Calculated properties

Calculations on the reaction Ti(CH3CH(CH3)O)* → Ti(CH3C(CH3)O)* + H* on Si-terminated C49-TiSi2(021) (axes a < c < b) with r²SCAN+rVV10//rev-vdW-DF2 (remark: the same calculation in rev-vdW-DF2 missed its lab check; the barrier may be too low, as DFT didn't follow the whole path) yield a barrier height from the adsorbed reactant to the transition state of 0.97 eV.
Calculations on a Zn atom (bonded to 4 O; 2.60 Å from the defect) at interstitial H (charge -1; as a hydroxyl; nearest metals In at 2.5 Å, Zn at 2.6 Å, In at 2.7 Å, In at 2.9 Å and In at 2.9 Å) in amorphous In-Zn mixed oxide with a molar In-to-Zn ratio of 2:1 with r2SCAN (remark: not checked against measurements; a learned potential made the glass; it may ionize in a larger cell; metals trap two of the electrons, and in HSE06 such forms are almost never as stable as charge +1; includes a lasting rearrangement of the glass; without the cell's charged background, about 0.2 eV higher per unit of positive charge; with the core hole its sign may differ) yield a Zn 1s binding energy shift in the initial-state approximation, relative to the Zn mean in the pristine film of 0.24 eV and an initial-state Zn 1s core-level binding energy shift relative to the same atom in the defect-free structure of -0.04 eV.
With PBEsol, we obtain for the band of the antisymmetric Mo-F stretch of F bonded to Mo (mixed with the bend of OH bonded to two Al; 2 modes per cell) at the reacting site before the step O-H* + O-MoF5* → (O)2MoF4* + HF (earlier: MoF6 binds at O-H and loses F as HF) on hydroxylated α-Al2O3(0001), with 15.3 bridging OH per nm² (1.4 nm² cell) (remark: not checked against measurements; less sure, as it couples to atoms that were held) an absolute IR intensity A per cell (E-field perpendicular to the surface) of 8.8 km/mol.
Calculations on cyclic CH2CH2CH2CHCH adsorbed on the Ir(111) surface with RPBE//rev-vdW-DF2 (remark: the same calculation in rev-vdW-DF2 missed its lab check) yield an adsorption energy (negative values indicate binding) of -0.18 eV and a formation energy relative to CH4(g) and H2(g) of 5.19 eV.
Calculations on an In atom (bonded to 5 O at 2.07 to 2.31 Å) in amorphous InGaZnO4 (cooled at 270 K/ps) (defect-free, quenched sample 8) with r2SCAN (remark: such values missed their lab check, which had only other elements; a learned potential made the glass) yield a ¹¹⁵In nuclear quadrupole coupling constant (C_Q) of 190 MHz and a ηQ of 0.48.
With transition-state theory on r²SCAN+rVV10, we obtain for the reaction [C6H6N]* + Hf(OiPr)4 → OiPr* + [C6H6N]Hf(OiPr)3 (Hf(OiPr)4 = tetraisopropoxohafnium) at a full inhibitor layer of aniline (bound by aniline → C6H6N* + ½ H2; 5.4 per nm²) on clean (111) surface of copper (at a gas pressure of 10 Pa, in a 1.48 nm² simulation cell) (remark: not checked against measurements; a surface atom is drawn up, over an unknown barrier; with estimated vibrations) an EA (Arrhenius) for volatile product desorption at 250 °C of 1.53 eV, a log10 of the attempt frequency for desorption of the volatile product in s⁻¹ at 250 °C of 19.2 and a log10 of the desorption rate constant of the gaseous product in s⁻¹ at 250 °C of 4.5.
Calculations on one Ir atom on a free-standing octahedral (1T) PtSe2 monolayer missing one Se atom from the upper face and a nearest Se atom from the lower face (adsorption site, 46-atom periodic sheet) with HSE06+rVV10 on r²SCAN+rVV10 geometries yield a highest occupied molecular orbital (HOMO) energy with respect to the vacuum on the atom's side of the sheet of -5.75 eV and a bottom empty electronic level, measured from the vacuum level on the side where the atom sits of -4.59 eV.
With ωB97M-V//ωB97X-D3(BJ), we obtain for the gas-phase dissociative electron attachment e⁻ + ScCl2(NEtMe) → ScCl(NEtMe)⁻ (rearranged) + Cl (remark: not checked against measurements) a thermochemical onset at 0 K of 4.46 eV.
Calculations on Si_S in 2H-WS2 [#194] with r²SCAN+rVV10 yield a shortest Si–W separation, defect charge -1 of 2.46 Å and an off-centre displacement of the Si atom at charge -1 of 0.09 Å.
Calculations on Al-doped monoclinic ZrO2 (P21/c) with Al on 18.8% of cation sites and charge-compensating vacancies on 4.69% of O sites (zero external stress, random alloy modelled by one Zr26Al6O61 SQS) with PBEsol (remark: not checked against measurements; the polar phase is strongly distorted) yield an energy referenced to the polar Pca21 structure of -72.6 meV per formula unit.
With r2SCAN, we obtain for Nb3PbS6 [#193] (r²SCAN geometry) a (ρ₀λ)_a, constant mean free path of 26.5 ×10⁻¹⁶ Ω m², a product of bulk resistivity and electron mean free path for current along c, with constant mean free path of 592 ×10⁻¹⁶ Ω m² and a ρλ product (constant mean free path, from the direction-averaged conductivity) of 38.8 ×10⁻¹⁶ Ω m².
With HSE06, we obtain for As_N in ordered In0.125Al0.875N [#8] (atomically ordered alloy, substitution at the 2a Wyckoff site, 4 neighbouring Al atoms, average site–Al distance 1.94 Å) (remark: the host's gap may be too narrow) an ε(+/2+) − Ev of 0.55 eV, an Ec − ε(+/2+) of 4.00 eV, an ε(0/+) − Ev of 1.09 eV and an Ec − ε(0/+) of 3.46 eV.